PBEsol ΔSCF on r²SCAN+rVV10 geometries gives an F atom (bonded to Si of the surface) of reacted atomic F (bonded to the surface, from which CH3 came loose) on amorphous SiO2 with a surface Si-CH3 density of 4.1 nm⁻² (coverage 0.69 per nm²) (remark: its lab check passed, but had no case like this; one small patch, and a learned potential made the glass; other products may be lower) a core-level F 1s binding energy (from the vacuum level of the adsorbate-free surface, calibrated to one measured line) of 691.82 eV. r²SCAN ΔSCF on r²SCAN+rVV10 geometries gives an F atom (bonded to Si; accepting an H bond from O; one of 2 alike) of intact adsorbed SiF2 on a-Al2O3 (7.2 OH/nm²) (coverage 0.90 per nm²) (remark: its lab check passed, but had no case like this; one small patch, and a learned potential made the glass; the surface is metastable, as it has a lower form; a bond of the surface opens) a core-level F 1s binding energy (from the vacuum level of the adsorbate-free surface, calibrated to one measured line) of 690.76 eV. RPBE ΔSCF on r²SCAN+rVV10 geometries gives an F atom (bonded to Hf) of intact adsorbed HfF4 on pristine molybdenum (110) substrate (coverage 0.89 per nm²) (remark: its lab check passed, but had no case like this) a core-level F 1s binding energy (from the Fermi level, calibrated to one measured line) of 684.63 eV. PBEsol ΔSCF on r²SCAN+rVV10 geometries gives an F atom (bonded to Si of the surface) of reacted hexafluorobutadiene (split into C4F5 (on Si) and F (on Si)) on Si(100)-2×1 surface saturated with H–Si–Si–OH dimers, all oriented the same way within a row (coverage 0.85 per nm²) (remark: its lab check passed, but had no case like this; other products may be lower) a core-level F 1s binding energy (from the vacuum level of the adsorbate-free surface, calibrated to one measured line) of 690.08 eV. HSE06 ΔSCF on r²SCAN+rVV10 geometries gives an F atom (no bond to the surface; accepting 3 H bonds from N) of reacted XeF2 (split into Xe (with no bond to the surface), F (with no bond to the surface) and F (on Al)) on AlN(0001) with 75% NH2 and 25% NH3 on the top-layer Al sites (coverage 1.00 per nm²) (remark: its lab check passed, but had no case like this; the slab has an unscreened polarization field; the slab's own field lowers the top's lines by roughly 0.55 eV against the substrate's; other products may be lower) a core-level F 1s binding energy (from the vacuum level of the adsorbate-free surface, calibrated to one measured line) of 686.01 eV. HSE06 ΔSCF on r²SCAN+rVV10 geometries gives an F atom (bonded to Hf of the surface; accepting an H bond from O) of reacted HF (split into F (on Hf) and H (on O)) on hydroxylated (-111) surface of monoclinic HfO2 with 2.3 terminal and 2.3 bridging OH groups per nm² (coverage 0.76 per nm²) (remark: its lab check passed, but had no case like this; other products may be lower) a core-level F 1s binding energy (from the vacuum level of the adsorbate-free surface, calibrated to one measured line) of 689.39 eV. r²SCAN ΔSCF on r²SCAN+rVV10 geometries gives an F atom (bonded to B, and to Ga of the surface) of intact adsorbed BF3 on amorphous InGaZnO4 with 6.9 OH per nm² (coverage 0.86 per nm²) (remark: its lab check passed, but had no case like this; one small patch, and a learned potential made the glass; the surface is metastable, as it has a lower form; partly dissociated, with a bond stretched by over 18%; a bond of the surface opens) a core-level F 1s binding energy (from the vacuum level of the adsorbate-free surface, calibrated to one measured line) of 691.00 eV. HSE06 ΔSCF on r²SCAN+rVV10 geometries gives an F atom (in F5Mo; bonded to Mo; F-Mo 1.90 Å; one of 4 alike) of the adsorbed product of the step N-H* + MoF6 → N-MoF5* + HF on (0001) surface of β-Si3N4 with NH2 and NH coverages of 6.0 and 6.0 nm⁻² (coverage 0.67 per nm²) (remark: its lab check passed, but had no case like this; the product may have lower forms) a core-level F 1s binding energy (from the vacuum level of the adsorbate-free surface, calibrated to one measured line) of 687.85 eV. PBEsol ΔSCF on r²SCAN+rVV10 geometries predicts that an F atom (bonded to C) of intact adsorbed CF2 on bare Ru(0001) (coverage 0.99 per nm²) (remark: its lab check passed, but had no case like this) has a core-level F 1s binding energy (from the Fermi level, calibrated to one measured line) of 685.58 eV. PBEsol ΔSCF on r²SCAN+rVV10 geometries predicts that an F atom (bonded to Al of the surface) of reacted CF3 (split into CF2 (on Ni) and F (on Al)) on clean NiAl(110) surface (coverage 1.08 per nm²) (remark: its lab check passed, but had no case like this; other products may be lower) has a core-level F 1s binding energy (from the Fermi level, calibrated to one measured line) of 683.52 eV. PBEsol ΔSCF on r²SCAN+rVV10 geometries predicts that an F atom (bonded to P; F-P 1.58 Å; one of 2 alike) of gaseous phosphorus pentafluoride (PF5) (isolated molecule) has a core-level F 1s binding energy (from the vacuum level, calibrated to one measured line) of 694.11 eV and a core-level F 1s binding-energy shift (relative to F bonded to H in gaseous HF) of -0.20 eV. RPBE ΔSCF on r²SCAN+rVV10 geometries predicts that an F atom (bonded to N; one of 3 alike) of intact adsorbed NF3 on pristine iridium (111) substrate (coverage 0.98 per nm²) (remark: its lab check passed, but had no case like this; at best metastable, as a reacted form is lower) has a core-level F 1s binding energy (from the Fermi level, calibrated to one measured line) of 685.60 eV.